| formula | symmetry | system | method | result |
|---|---|---|---|---|
| LaCoN | No. 131 | double counting: following, bands: r2scan, kelvin: 600 | r²SCAN+DMFT at 600 K | change in resistivity ρ on lowering the assumed scattering rate from Γ to Γ/10 64 % |
| Ta2VCo20B6 | No. 225 | double counting: fixed, bands: r2scan, kelvin: 600 | r²SCAN+DMFT at 600 K with a fixed double counting | change in resistivity ρ on lowering the assumed scattering rate from Γ to Γ/10 42 %; κe(600 K) from paramagnetic DMFT 13.3 W/m·K |
| V4O5 | I4/m | double counting: following, bands: pbesol, kelvin: 600 | PBEsol+DMFT at 600 K | change in resistivity ρ on lowering the assumed scattering rate from Γ to Γ/10 7 %; thermoelectric power factor S²σ of the paramagnetic phase at 600 K from DMFT 6.0 μW/(cm K²); κe(600 K) from paramagnetic DMFT 3.6 W/m·K |
| MnCu7 | No. 12 | - | r²SCAN+DMFT at 600 K with a fixed double counting | change in resistivity ρ on lowering the assumed scattering rate from Γ to Γ/10 11 %; thermoelectric power factor S²σ of the paramagnetic phase at 600 K from DMFT 4.0 μW/(cm K²); κe(600 K) from paramagnetic DMFT 22.0 W/m·K |
| CoPd2Cu | No. 187 | double counting: fixed, bands: r2scan, kelvin: 600 | r²SCAN+DMFT at 600 K with a fixed double counting | change in resistivity ρ on lowering the assumed scattering rate from Γ to Γ/10 18 %; thermoelectric power factor S²σ of the paramagnetic phase at 600 K from DMFT 8.1 μW/(cm K²); κe(600 K) from paramagnetic DMFT 24.6 W/m·K |
| TbFe6Sn4 | No. 166 | double counting: fixed, bands: r2scan, kelvin: 600 | r²SCAN+DMFT at 600 K with a fixed double counting | change in resistivity ρ on lowering the assumed scattering rate from Γ to Γ/10 2 %; κe(600 K) from paramagnetic DMFT 7.3 W/m·K |
| NaLaCo4P4 | P4/mmm | - | r²SCAN+DMFT at 600 K with a fixed double counting | change in resistivity ρ on lowering the assumed scattering rate from Γ to Γ/10 76 % |
| Ti2Fe7Al2Si | No. 71 | double counting: fixed, bands: r2scan, kelvin: 600 | r²SCAN+DMFT at 600 K with a fixed double counting | change in resistivity ρ on lowering the assumed scattering rate from Γ to Γ/10 62 % |
| ScMnPd2Sb2 | No. 115 | u: 9.0, double counting: fixed, bands: r2scan, kelvin: 600 | r²SCAN+DMFT at 600 K with U = 9 eV and a fixed double counting | change in resistivity ρ on lowering the assumed scattering rate from Γ to Γ/10 20 %; thermoelectric power factor S²σ of the paramagnetic phase at 600 K from DMFT 1.8 μW/(cm K²); κe(600 K) from paramagnetic DMFT 8.5 W/m·K |
| Mn2B2H | No. 141 | double counting: fixed, bands: r2scan, kelvin: 600 | r²SCAN+DMFT at 600 K with a fixed double counting | change in resistivity ρ on lowering the assumed scattering rate from Γ to Γ/10 11 %; κe(600 K) from paramagnetic DMFT 12.8 W/m·K |
| MnFe2GeN | No. 140 | - | r²SCAN+DMFT at 600 K with a fixed double counting | change in resistivity ρ on lowering the assumed scattering rate from Γ to Γ/10 1 %; thermoelectric power factor S²σ of the paramagnetic phase at 600 K from DMFT 1.4 μW/(cm K²); κe(600 K) from paramagnetic DMFT 7.9 W/m·K |
| Co7Pt | Fm-3m | - | r²SCAN+DMFT at 600 K with a fixed double counting | change in resistivity ρ on lowering the assumed scattering rate from Γ to Γ/10 47 % |
| MgFe3Al2Si2N8 | No. 81 | double counting: fixed, bands: r2scan, kelvin: 600 | r²SCAN+DMFT at 600 K with a fixed double counting | change in resistivity ρ on lowering the assumed scattering rate from Γ to Γ/10 6 %; thermoelectric power factor S²σ of the paramagnetic phase at 600 K from DMFT 0.2 μW/(cm K²); κe(600 K) from paramagnetic DMFT 1.3 W/m·K |
| TiVFe4Ge2 | No. 166 | double counting: fixed, bands: r2scan, kelvin: 600 | r²SCAN+DMFT at 600 K with a fixed double counting | change in resistivity ρ on lowering the assumed scattering rate from Γ to Γ/10 35 %; κe(600 K) from paramagnetic DMFT 2.6 W/m·K |
| LuMnGa | No. 62 | double counting: fixed, bands: r2scan, kelvin: 600 | r²SCAN+DMFT at 600 K with a fixed double counting | change in resistivity ρ on lowering the assumed scattering rate from Γ to Γ/10 1 %; thermoelectric power factor S²σ of the paramagnetic phase at 600 K from DMFT 0.1 μW/(cm K²); κe(600 K) from paramagnetic DMFT 6.5 W/m·K |
| Sr7LaV4O16 | No. 99 | double counting: fixed, bands: r2scan, kelvin: 600 | r²SCAN+DMFT at 600 K with a fixed double counting | change in resistivity ρ on lowering the assumed scattering rate from Γ to Γ/10 46 % |